Within DFT (PBE), LiPdGa2 (Fm-3m) (on the lattice of LiPdAl2) is found to have a calculated band gap of 0.00 eV.